Calculated properties

According to RPBE//r2SCAN+rVV10, the reaction Ti* + F* + H(Me2amd)(g) → Ti(Me2amd)* + HF(g) (Me2amd = N,N'-dimethylacetamidinate) at a top Ti atom (originally bonded to 4 O and 2 F) on fluorinated anatase TiO2(101) carrying 10.3 F/nm² (surface unit cell of 1.16 nm²) (remark: not checked against measurements) has a reaction energy of the ligand's uptake of 1.17 eV.
At the rev-vdW-DF2 level, the band of the antisymmetric C-H stretch of CH3 bonded to Hf (2 modes per cell) at the reacting site after the step O-H* + Hf(MeCp)2Me(OMe) → O-Hf(MeCp)2Me* + MeOH on alpha-cristobalite SiO2 (101) surface carrying 4.9 × 10¹⁴ single silanols/cm² (1.6 nm² supercell) (remark: the product may have lower forms) shows a mean length of the stretching bonds of 1.105 Å.
According to PBE0-D3(BJ)//ωB97X-D3(BJ), an intermediate local minimum on the PES of the gas-phase insertion RuCl2(CO)3 + SiF2 → Ru(SiClF2)Cl(CO)3 (total spin 0, having both the existing and the new bonds) (remark: not checked against measurements) has an enthalpy at 298 K relative to the separated reactants of -229.8 kJ/mol.
At the DFT (r2SCAN) level, Mg on Ga's site next to a vacancy of Ga in β-Ga2O3 (C2/m) (on the Ga site with 4 O neighbours at a mean 1.84 Å and the Ga site with 4 O neighbours at a mean 1.84 Å, net spin 1 μB at charge +1 and 2 μB at charge 0, in a metastable form at charge 0) (remark: the same atoms are lower as another defect; one charge is never the lowest (negative U); the pair isn't bound at some charges; this method missed its lab check) shows a transition level above valence band (+1/0) of 0.56 eV and a transition level below conduction band (+1/0) of 2.47 eV.
At the RPBE//r2SCAN+rVV10 level, the reaction NH3(g) + C2H5* → NH2* + C2H6(g) (exchange with a surface group; the molecule's H atom bonds to the surface group's C atom, and the rest of the molecule stays on the surface) at a surface In atom on otherwise H-covered InN(0001) (H on three top atoms in four, a neighbouring In bears H, 1.30 nm² cell) (remark: not checked against measurements) shows an activation barrier (from the adsorbed state) of 1.37 eV, a transition-state energy (relative to the separated reactants) of 0.43 eV and a reverse barrier (from the adsorbed products) of 0.68 eV.
At the LAK with a full core hole on r2SCAN geometries level, an O atom (neighbours Zn at 1.99 Å (which has 4 O), In at 2.17 Å (6 O), In at 2.22 Å (5 O), In at 2.23 Å (6 O)) in amorphous In-Zn oxide (In:Zn = 5:1) (defect-free, quenched sample 3, 1 eV broadening, energy scale calibrated to ZnO's measured peak) (remark: such values missed their lab check; a learned potential made the glass) shows an onset of the O K-edge absorption (where the cross-section reaches 0.25 Mb) of 531.59 eV, a centroid of the O K-edge absorption (over 528 to 548 eV) of 538.22 eV, a peak energy of the O K-edge absorption (1st of 3 peaks) of 533.8 eV, a peak energy of the O K-edge absorption (2nd of 3 peaks) of 536.6 eV and a peak energy of the O K-edge absorption (3rd of 3 peaks) of 538.5 eV.
At the DFT-LDA level, AbA AbA MoSSe bilayer, upper layer Se-Mo-S and lower layer S-Mo-Se (bottom to top) (8 GPa pressure applied perpendicular to the layers, first letter is the lowest site, anion sites in capitals) (remark: not checked against measurements) shows an energy (enthalpy) relative to AbA BcB stacking of 339.33 meV per unit cell and an interlayer spacing between the facing atomic planes of 3.231 Å.
At the ωB97M-V/C-PCM//B3LYP-D4 level, the neutral hydrolysis of the B–O bond of the borosilicate glass model cluster B(OH)2–OSi(OH)3 in water (2 additional explicit water molecules, pure water, associative mechanism) (remark: this method missed its lab check) shows a Gibbs energy of the product complex relative to the separated reactants (25 °C) of 9.5 kJ/mol.
At the optB86b-vdW on r2SCAN geometries level, a Si_Al center in cubic Mo3Al (Pm-3n) (chemical potentials bounded by the elemental phases or spontaneous vacancy formation, competing compounds not considered) (remark: not checked against measurements) shows a solution energy (Mo-rich, Si from bulk Si) of -1.23 eV and a solution energy (Al-rich, Si from bulk Si) of -0.32 eV.
According to PBEsol on rescaled r2SCAN geometries, a free-standing wire, 1.08 nm across and running along [2-1-10], of trigonal Ta2N (P-3m1) (Ta14N7 per period, 21 atoms in total) (remark: this method missed its lab check on elements' work functions) has a work function of 4.25 eV.
According to PBE0-D3(BJ)//ωB97X-D3(BJ), the reaction of Rh(CH2CHCH2)3 with PH3 to form Rh(CH2CHCH2)2(PH2) and CH3CHCH2 in the gas phase (remark: the same calculation in ωB97M-V missed its lab check on activation energies) has an activation enthalpy at 298 K (from separated reactants, singlet path) of 14.8 kJ/mol.
According to B3LYP-D4/C-PCM with 12 explicit outer waters, aqueous-phase [Co(C2H3O2)2(H2O)4]+ (octahedral, singlet, ligand bound by 2 carboxyl O; ligand, in any protonation state: acetate) has a mean bond length from Co to the ligand's carboxyl O of 1.909 Å, a mean bond length from Co to water of 1.927 Å, a number of hydrogen bonds donated to the outer waters of 6 and a number of hydrogen bonds accepted from the outer waters of 5.
According to r2SCAN+rVV10, the reaction Ga(CH3)2* + H* → GaCH3* + CH4(g) (elimination from an adsorbed fragment; the group's CH3 leaves with the other site's H) at the two atoms of one dimer (Ge-Ga(CH3)2 and Ge-H) on otherwise H-covered Si(001)-2×1 (2.36 nm² cell) (remark: not checked against measurements) has an activation barrier of 1.68 eV and a reverse barrier (from the adsorbed products) of 1.27 eV.
According to HSE06 on r2SCAN geometries, an H atom (of a hydroxyl; nearest O at 0.980 and 1.84 Å; its O has Zn at 2.01 Å (which has 4 O), Zn at 2.03 Å (3 O), Zn at 2.06 Å (4 O)) at interstitial H (charge -1; as a hydroxyl; nearest metals Zn at 2.4 Å, Zn at 2.5 Å, Zn at 2.5 Å, Zn at 2.6 Å and Ga at 2.8 Å) in a-Ga-Zn-O (cation ratio Ga:Zn = 1:5) (remark: such values missed their lab check, which had only other elements; a learned potential made the glass; metals trap two of the electrons, and in HSE06 such forms are almost never as stable as charge +1; includes a lasting rearrangement of the glass) has a quadrupole coupling C_Q of ²H of 0.247 MHz and a field-gradient asymmetry η of 0.00.
According to DFT (r2SCAN), the C_Si–P_Si pair in 4H-SiC (kk configuration on Si sites, total magnetic moment 0 μ_B for q = +1 and 1 μ_B for q = 0) (remark: one charge is never the lowest (negative U); such values missed their lab check) has a relaxation energy (charge +1, from the geometry of charge 0) of 1.07 eV, a Huang Rhys factor (charge +1, from the geometry of charge 0) of 16, an effective phonon energy (charge +1, along the +1/0 configuration coordinate) of 66 meV, an effective phonon energy (charge 0, along the +1/0 configuration coordinate) of 45 meV and an emission width at 0 K (hole capture at charge 0) of 0.38 eV.
At the PBE0-D3(BJ) on r2SCAN+rVV10 geometries level, one He atom in a-As2Se3 (remark: not checked against measurements; a learned potential made the glass; in some cells a lower path may be missing, or the top is approximate, as no saddle converged) shows a barrier to permeation (highest point of the easiest path through the glass, relative to the free gas, median over 5 cells) of 0.42 eV and a barrier to diffusion (highest point of the easiest path through the glass, relative to the lowest site, median over 5 cells) of 0.42 eV.
According to hybrid DFT (HSE06), Sb_S in free-standing monolayer 1T-PtS2 (remark: a hybrid suits the metal reservoir poorly; a lower bound, as the guest's own compounds aren't counted; not checked against measurements) has a formation energy when neutral (Pt-rich, with Sb from solid Sb) of 0.69 eV and a formation energy when neutral (S-rich, with Sb from solid Sb) of 1.41 eV.
At the hybrid DFT (HSE06) level, Mn on In's site in zinc-blende InP (F-43m) (charge -1, spin 5/2, about Td symmetry, nucleus: P with 4 In at 2.55 to 2.57 Å, 6.43 Å from the atom with the most spin, mean of 12 alike) shows a net spin on the atom (in its Voronoi cell) of 0.005 electrons, a net s spin on the atom (in its PAW sphere) of 0.001 electrons and a net p spin on the atom (in its PAW sphere) of 0.003 electrons.
At the DFT (r2SCAN) level, an O atom (bonded to 1 In and 2 Ga; 2.78 Å from the defect) at an O vacancy holding two H (charge 0; as two H on metals; the missing O was bonded to 1 In, 1 Ga and 1 Zn; nearest metals Ga at 1.8 Å, Zn at 1.9 Å, In at 2.2 Å, Ga at 3.2 Å and Ga at 3.5 Å) in amorphous In-Ga-Zn oxide (In:Ga:Zn = 3:2:1) (remark: such values missed their lab check; a learned potential made the glass) shows a quadrupole coupling C_Q of ¹⁷O of 5.93 MHz and a field-gradient asymmetry η of 0.44.
According to DFT (r2SCAN), a Zn atom (neighbours O at 1.94, 1.96, 2.03 and 2.19 Å; nearest metal Zn at 3.08 Å; 7.52 Å from the defect) at an O vacancy holding one H (charge 0; as H on metal; the missing O was bonded to 2 In and 2 Zn; nearest metals In at 2.0 Å, Zn at 2.1 Å, Zn at 2.3 Å, In at 2.6 Å and Zn at 2.7 Å) in amorphous In-Zn oxide (In:Zn = 1:3) (remark: not checked against measurements; a learned potential made the glass; it may ionize in a larger cell; the isotropic part lacks core polarization; this form is never the stable one in HSE06) has an isotropic ⁶⁷Zn hyperfine coupling of 19.4 MHz, a principal ⁶⁷Zn hyperfine value (smallest in size) of 18.5 MHz, a principal ⁶⁷Zn hyperfine value (middle in size) of 19.0 MHz and a principal ⁶⁷Zn hyperfine value (largest in size) of 20.8 MHz.
According to DFT (r2SCAN), interstitial H near the Al2O3/Si(001) interface (0.1 Å into the Si from interface 1, the upper (001) face of Si against Al2O3, bonded to 1 O at charge +1, bonded to 1 Si at charge -1) (remark: one site in one model; the same calculation in HSE06 missed its lab check) has an effective correlation energy U (charge 0) of 0.11 eV.
According to LAK ΔSCF on r2SCAN geometries, an O atom (of a hydroxyl; neighbours Ga at 1.85 Å (which has 4 O), In at 2.35 Å (6 O), In at 2.49 Å (6 O); H at 1.013 Å; 1.01 Å from the defect) at interstitial H (charge +1; as a hydroxyl; nearest metals Ga at 2.4 Å, In at 2.8 Å, Ga at 2.8 Å, In at 3.0 Å and Ga at 3.1 Å) in a-In-Ga-O (cation ratio In:Ga = 1:2) (remark: a learned potential made the glass; without the cell's charged background, about 0.2 eV higher per unit of positive charge) has a core-level O 1s binding-energy shift (relative to its element's mean in the defect-free film) of 1.32 eV.
At the ωB97M-V//ωB97X-D3(BJ) level, the gas-phase dissociative ionization e⁻ + Fe(CO)4(NMe3) → Fe(CO)4⁺ + NMe3 + 2 e⁻ (remark: not checked against measurements; far from the other functionals; the double hybrid and the other functionals disagree; a ground state's spin is unsure) shows a thermochemical threshold energy at 0 K of 7.98 eV.
According to DD-r2SCAN, Pb on Zn's site in zinc-blende ZnS (F-43m) (net spin 0 μB at charge +2 and 1 μB at charge +1) (remark: from an extrapolated curve; such barriers missed their lab check, and real ones can be far lower) has a classical capture barrier from the configuration-coordinate curves (electron capture at charge +2) of 2.36 eV.
At the harmonic transition-state theory on optB88-vdW//rev-vdW-DF2 level, cleavage of Co(CH2CHCH2)(CO)3* into Co(CH2CHCH)(CO)3* and H* on CoSi(100) with Co/Si termination and 15.4 preadsorbed H per nm² (1.56 nm² surface supercell) (remark: the same calculation in rev-vdW-DF2 missed its lab check on clean surfaces' barriers; may be too fast, as any rise to the separated fragments isn't counted) shows a log10 of the reaction probability per collision from the gas (300 °C, if the layer doesn't block it) of -6.0.
At the rev-vdW-DF2 level, an ordered monolayer of the carboxylic acid C8H8O2 (R-COOH → RCOO* + ½ H2, R = benzyl) on bare Ta(110) (4.35 molecules per nm², 2 per cell) (remark: not checked against measurements) shows a work function of the uncoated surface of 4.98 eV.
According to rev-vdW-DF2, SiHI2 adsorbed on a Ni/Si-terminated NiSi(111) slab already carrying 1.9 dmap per nm² (1.54 nm² cell, dmap: 1-dimethylamino-2-propoxide) (remark: this method missed its lab check on clean surfaces; the layer has a lower arrangement that the search missed) has a formation energy (against HI(g), SiH4(g) and H2(g)) of -2.75 eV.
According to harmonic transition-state theory on RPBE//rev-vdW-DF2, the reaction Ni(EtCp)2* + H* → Ni(EtCp)* + EtCpH* on Al-terminated NiAl(100) (EtCpH: 1-ethylcyclopentadiene) (remark: the path may rise further; only an estimate, as no saddle converged) has a log10 of the forward rate constant in s⁻¹ (200 °C, per site at unit coverages) of 2.2, a log10 of the forward rate constant in s⁻¹ (300 °C, per site at unit coverages) of 4.2, a log10 of the forward rate constant in s⁻¹ (400 °C, per site at unit coverages) of 5.7 and a log10 of the backward rate constant in s⁻¹ (300 °C, per site at unit coverages) of -20.2.
At the r2SCAN+rVV10 level, the etch reaction SnO2(s) + 4 Htfac(g) → Sn(tfac)4(g) + 2 H2O(g) (tfac = trifluoroacetylacetonate) of SnO2 (bulk) (P42/mnm) shows an overall reaction energy per atom removed of 0.74 eV.
According to rev-vdW-DF2, MoHCp(CO)3 adsorbed on Mo(110) precovered with 11.4 H per nm² (1.75 nm² cell) (remark: it may split as it lands) has a longest C-O bond length within the adsorbate of 1.36 Å and a Mo-H bond length within the adsorbate of 2.06 Å.
According to DFT (r2SCAN), interstitial H (charge -1; with two electrons trapped on metals) in amorphous In-Ga-Zn oxide (In:Ga:Zn = 1:3:6) (remark: not checked against measurements; a learned potential made the glass; with the core hole its sign may differ; some sites may ionize in a larger cell; some sites include a lasting rearrangement of the glass; most sites are probably less stable than at charge +1) has a scatter (1σ) of the initial-state O 1s binding-energy shift (among 32 sites, each averaged over the O other than a hydroxyl's within 4 Å of the defect, relative to the same atoms without it) of 0.11 eV.
According to DFT (r2SCAN), the S_N–V_N pair in hexagonal GaN (total spin moment of 0 μB in the +2 charge state and 1 μB in the +1 charge state) (remark: the pair isn't bound at some charges; such values missed their lab check) has an emission width at 0 K (hole capture at charge +1) of 0.37 eV.